DFT results

## tetragonal YbAu2 (I4/mmm, #139), (110) slab, 10.3 Å thick layer
PET-OMat-S (machine-learned potential) results
surface energy: 0.84 J/m2

## tetragonal TiAu2 (I4/mmm, #139), (101) slab, 12.7 Å thick layer
r2SCAN results
surface energy: 1.93 J/m2

## Rb2RhF6 (P-3m1), (11-20) surface, 5.9 Å film
r2SCAN results
surface energy: 0.35 J/m2

## tetragonal Ga2AlNP2 (I-4m2, #119), (100) slab, 7.3 Å thick layer
SOGGA results
remark: doubtful: it includes the strain energy of another functional's geometry
surface energy: 0.86 J/m2

## orthorhombic TaRhP (Pnma, #62), (001) slab, 14.3 Å thick layer
HISS results
remark: doubtful: it includes the strain energy of another functional's geometry
surface energy: 2.52 J/m2

## orthorhombic LuInO3 (Pnma, #62), (001) slab, 10.8 Å thick layer
HSE06 results
surface energy: 1.44 J/m2

## orthorhombic La3SnSb2 (Immm, #71), (100) slab, 9.0 Å thick layer
r2SCAN results
surface energy: 0.92 J/m2

## hexagonal Ir3Rh (P6_3/mmc, #194), (0001) slab, 11.0 Å thick layer
r2SCAN results
surface energy: 2.46 J/m2

## rhombohedral MgSc2Hf (R-3m, #166), (10-10) slab, 4.6 Å thick layer
HSE12 results
remark: doubtful: it includes the strain energy of another functional's geometry
surface energy: 1.43 J/m2

## monoclinic SrYCuS3 (P2_1/m, #11), (010) slab, 7.7 Å thick layer
r2SCAN results
surface energy: 0.87 J/m2

## hexagonal Ti5Ru (P6_3/mmc, #194), (10-10) slab, 14.1 Å thick layer
PET-OMat-S (machine-learned potential) results
surface energy: 1.59 J/m2

## Ge2Si7C (R3m), (11-20) surface, 3.7 Å film
HSE06 results
remark: doubtful: it includes the strain energy of another functional's geometry
surface energy: 0.88 J/m2

## RbBaBr3 (Pmmn), (100) surface, 7.3 Å film
r2SCAN results
surface energy: 0.25 J/m2

## hexagonal LaScCu4 (P6/mmm, #191), (10-10) slab, 7.3 Å thick layer
HISS results
remark: doubtful: it includes the strain energy of another functional's geometry
surface energy: 1.23 J/m2

## tetragonal CuInSn (P4_2/mmc, #131), (101) slab, 10.9 Å thick layer
vdW-DF-cx results
remark: doubtful: it includes the strain energy of another functional's geometry
surface energy: 0.81 J/m2

## WSi2C3 (I-4m2), (100) surface, 9.3 Å film
r2SCAN results
surface energy: 1.73 J/m2